Calculated properties

Formula & Symmetry & System & Theory & Remark & Result \\
\hline
Cr$_{2}$WMoN$_{4}$ & P3m1, No. 156 & - & GGA-PBE & - & electronic density of states near the Fermi level (within about 0.4 eV) 0.595 states/eV per atom \\
A15 niobium-germanium & - & neutral vacancy on the Ge sublattice, 32 atoms/cell & r²SCAN & doubtful: the average over energy may be far from the value at the Fermi level itself, and can even change the other way & electronic density of states near the Fermi level (within about 0.4 eV) 1.038 states/eV per atom \\
WTaN$_{2}$ & P-6m2, No. 187 & neutral vacancy on the W sublattice, 36 atoms/cell & GGA-PBEsol & - & electronic density of states near the Fermi level (within about 0.4 eV) 0.190 states/eV per atom \\
B$_{2}$NAs & Pm, No. 6 & B-site Si (site 6 of 6), dopant: Si, 16.7% & r²SCAN & - & electronic density of states near the Fermi level (within about 0.4 eV) 0.135 states/eV per atom \\
Ru$_{2}$Ir$_{2}$CuAl$_{3}$ & I-4m2, No. 119 & - & TPSS & - & electronic density of states near the Fermi level (within about 0.4 eV) 0.724 states/eV per atom \\
1T-titanium diselenide & P-3m1, No. 164 & Ti-site Zr, 1 out of 9 & r2SCAN+D3(BJ) & - & electronic density of states near the Fermi level (within about 0.4 eV) 0.264 states/eV per atom \\
Sn$_{2}$SiGe$_{3}$ & P3m1, No. 156 & Sn-site In (site 2 of 2), dopant: In, 25% & GGA-PBE & - & electronic density of states near the Fermi level (within about 0.4 eV) 0.187 states/eV per atom \\
ordered PdSe$_{0.75}$S$_{1.25}$ & R3, No. 146 & - & r²SCAN & - & electronic density of states near the Fermi level (within about 0.4 eV) 0.544 states/eV per atom \\
Co2NiAl & I4/mmm & Cd substituting for Al, 20% Cd & r²SCAN & - & electronic density of states near the Fermi level (within about 0.4 eV) 0.773 states/eV per atom; spin polarization near the Fermi level -59.71 %; net magnetic moment of the simulation cell (spin only) 18.44 Bohr magnetons; maximum local spin moment 1.748 Bohr magnetons \\
iron carbide (Fe$_{3}$C) & R-3c, No. 167 & - & GGA-PBEsol & - & electronic density of states near the Fermi level (within about 0.4 eV) 0.894 states/eV per atom; spin polarization near the Fermi level -32.58 %; maximum local spin moment 1.653 Bohr magnetons \\
211 MAX phase Nb$_{2}$AlC & - & Al-site Ge, 1 out of 8 & LAK & - & electronic density of states near the Fermi level (within about 0.4 eV) 0.344 states/eV per atom \\
W$_{2}$AlSi$_{3}$ & P4mm, No. 99 & - & LAK & - & electronic density of states near the Fermi level (within about 0.4 eV) 0.301 states/eV per atom \\
ZrTaC$_{2}$ & R-3m, No. 166 & Ta-site Ti, 1 out of 7 & GGA-PBEsol & - & electronic density of states near the Fermi level (within about 0.4 eV) 0.273 states/eV per atom \\
W2Re2S7Se & Pm & - & optB88-vdW & - & electronic density of states near the Fermi level (within about 0.4 eV) 0.389 states/eV per atom \\
MnFeNi$_{6}$ & P4/mmm, No. 123 & with -2% equibiaxial strain applied parallel to (001) & r²SCAN & - & electronic density of states near the Fermi level (within about 0.4 eV) 0.516 states/eV per atom; spin polarization near the Fermi level -38.70 %; maximum local spin moment 3.570 Bohr magnetons \\
NbMoS4 & P-6m2 & Sb substituting for S (next to 3 Nb), 6.25% Sb & rVV10 & doubtful: the average over energy may be far from the value at the Fermi level itself, and can even change the other way & electronic density of states near the Fermi level (within about 0.4 eV) 0.365 states/eV per atom \\